Simulation summary

With DFT (PBEsol), we obtain for HfZr2PtS8 [C2/m] a lowest zone-center optical phonon frequency (negative if imaginary) of -112.1 1/cm. With DFT (PBEsol), we obtain for K2NiF4-type barium orthostannate (+1.6% biaxial strain in the (001) plane, other dimensions held) an εs of 23.6. With DFT (r2SCAN), we obtain for MoCo [P4/mmm] an atomic volume of 12.7 A^3/atom. Calculations on LiInTe2 (lithium indium telluride) [No. 156] with r2SCAN+rVV10 yield an electron effective mass m* of 0.36 m₀. Calculations on Cd3MgS4 [No. 38] with DFT (r2SCAN) (remark: without LO-TO splitting) yield a top zone-centre optical mode of 328 1/cm. With DFT (r2SCAN), we obtain for LaYCo2 [No. 38] an atomic volume of 22.1 A^3/atom. Calculations on Al2NP [No. 26] with DFT (PBEsol) yield a theoretical smallest direct gap of 0.622 eV. Calculations on SrPtO3 [No. 182] with DFT (r2SCAN) yield an εs of 9.2.